Computed values

formula & symmetry & case & method & remark & result \\
\hline
dried amorphous SiO2, with strained, exposed Si and 1.4 free OH per nm² & - & band of the bend of OH bonded to Si (mixed with the Si-O stretch of OH bonded to Si; one mode per cell) at the reacting site before the step O-H* + HfCl4 → O-HfCl3* + HCl, 1.5 nm² cell & PBEsol & such values missed their lab check in r2SCAN+rVV10; one small patch, and a learned potential made the glass & vibrational frequency in the harmonic approximation 832 cm^-1 \\
bixbyite In2O3(111) hydroxylated to 3.4 bridging OH groups per nm² & - & band of the bend of OH bonded to three In (the lower in wavenumber of 2 such; 3 modes per cell), 1.8 nm² per periodic cell & rev-vdW-DF2 & such values missed their lab check in r2SCAN+rVV10 & harmonic band position averaged over modes with intensities as weights 564 cm^-1 \\
c-silicon & - & B-Ga pair (B(Si)–Ga(Si)), charge 0, C3v symmetry, local vibrational mode: the only one, 2-fold degenerate & RPBE at r2SCAN's lattice & the structure may be metastable in r2SCAN; the ground state's spin is unsure; the structure changed as it relaxed & harmonic vibrational frequency (64-site supercell, single k-point) 654 cm^-1 \\
AlN(10-10), with one NH2 on each top Al and one H on each top N & - & band of the rock of NH2 bonded to Al (mixed with the Al-N stretch of NH2 bonded to Al; motion of the slab's own bonds; 4 modes per cell) at the reacting site before the step N-H* + Hf(NEtMe)4 → N-Hf(NEtMe)3* + HNEtMe, 0.9 nm² cell & r2SCAN+rVV10 & less sure, as it couples to atoms that were held & harmonic band position averaged over modes with intensities as weights 732 cm^-1; harmonic frequency with H replaced by D 586 cm^-1 \\
β-silicon nitride & - & C-Ti pair (C(Si)–Ti(Si)), charge -2, C1 symmetry, local vibrational mode: the 2nd highest of 2 found about its light atoms, in a phonon gap & RPBE at r2SCAN's lattice & its lab check passed, but had no case like this; the ground state's spin is unsure; the defect has a further local mode, which wasn't calculated; further local modes may be missing; may lie within the host's longitudinal optical band & vibrational frequency in the harmonic approximation 764 cm^-1 \\
hydroxylated α-Al2O3(0001), with 15.3 bridging OH per nm² & - & band of the bend of OH bonded to two Al and Mo (2 modes per cell) at the reacting site after the step O-H* + O-MoF5* → (O)2MoF4* + HF (earlier: MoF6 binds at O-H and loses F as HF), 1.4 nm² cell & rev-vdW-DF2 & such values missed their lab check in r2SCAN+rVV10; the product may have lower forms; less sure, as it couples to atoms that were held & harmonic band position averaged over modes with intensities as weights 674 cm^-1 \\
ferroelectric orthorhombic hafnium oxide & - & H-O pair (H(i)–O(i)), charge +1, at a 3-fold site of O, C1 symmetry, local vibrational mode: the highest of 4, mainly a stretch of O-H & r2SCAN & the structure may be metastable in r2SCAN & vibrational frequency in the harmonic approximation 3619 cm^-1; harmonic vibrational frequency of the deuterated defect (H → D) 2632 cm^-1; harmonic wavenumber after ¹⁶O → ¹⁸O isotopic substitution of one oxygen atom 0.97 Å from the defect's hydrogen 3608 cm^-1 \\
gaseous InHI⁻ & - & singlet, anion of: hydridoiodoindium & ωB97X-D3(BJ) & - & harmonic wavenumber of normal mode 1 of 3 in order of increasing frequency 135 cm^-1; harmonic wavenumber of normal mode 2 of 3 in order of increasing frequency 469 cm^-1; harmonic wavenumber of normal mode 3 of 3 in order of increasing frequency 1299 cm^-1 \\
4H-SiC & P63mc & C on Si's site next to interstitial H, 4H polytype, charge +1, Cs symmetry, local vibrational mode: the 4th highest of 6, in a phonon gap & r2SCAN & its lab check passed, but had no case like this & vibrational frequency in the harmonic approximation 663 cm^-1; harmonic vibrational frequency of the deuterated defect (H → D) 650 cm^-1; harmonic frequency with ¹³C substituted for ¹²C at the defect C atom 661 cm^-1; harmonic LVM frequency ω with ¹³C instead of ¹²C at one C neighbor 1.09 Å from the defect H atom 650 cm^-1 \\
wurtzite gallium nitride & #186 & Zn-H pair (Zn(Ga)–H(i)), charge 0, C3v symmetry, local vibrational mode: the 3rd highest of 3, mostly of atoms other than the defect's H, in a phonon gap & PBEsol at r2SCAN's lattice & its lab check passed, but had no case like this & vibrational frequency in the harmonic approximation 493 cm^-1 \\
Ge(110) with adsorbed H covering the rest of the surface & - & band of the umbrella of CH3 bonded to Si (one mode per cell) at the reacting site after the step SiH3CH3(g) → SiH2CH3* + H* (at two bonded surface atoms (bare Ge and bare Ge)), 1.4 nm² per periodic cell & PBEsol & the product may have lower forms & vibrational frequency in the harmonic approximation 1204 cm^-1 \\
β-gallium oxide & - & Li-N pair (Li(Ga)–N(O)), charge 0, at a 6-fold site of Ga and a 3-fold site of O, C1 symmetry, local vibrational mode: the only one, mainly a stretch of O-N & r2SCAN & its lab check passed, but had no case like this & vibrational frequency in the harmonic approximation 1057 cm^-1; localised-mode wavenumber in the harmonic approximation for ¹⁵N rather than ¹⁴N on the defect's N site 1037 cm^-1; harmonic wavenumber after ¹⁶O → ¹⁸O isotopic substitution of one oxygen atom 1.37 Å from the defect's nitrogen 1031 cm^-1 \\
clean Ru(0001) surface & - & band of the up-and-down vibration of H bonded to three Ru (one mode per cell) at the reacting site after the step H2O → OH* + H* (H2O dissociates at a bond to H), 1.0 nm² per periodic cell & rev-vdW-DF2 & such values missed their lab check in r2SCAN+rVV10; the product may have lower forms & vibrational frequency in the harmonic approximation 1120 cm^-1 \\
Si0.5Ge0.5(100)-(2×1):H (one H bonded to each dimer atom) & - & band of the bend of SiH bonded to two Ge and Si (mixed with the bend of SiH bonded to three Ge; 5 modes per cell), 1.2 nm² per periodic cell & rev-vdW-DF2 & one random arrangement of the alloy & harmonic band position averaged over modes with intensities as weights 586 cm^-1 \\
gaseous ZrHCl⁻ & - & doublet, anion of: chlorohydridozirconium & ωB97X-D3(BJ) & - & harmonic wavenumber of normal mode 1 of 3 in order of increasing frequency 168 cm^-1; harmonic wavenumber of normal mode 2 of 3 in order of increasing frequency 324 cm^-1; harmonic wavenumber of normal mode 3 of 3 in order of increasing frequency 1418 cm^-1 \\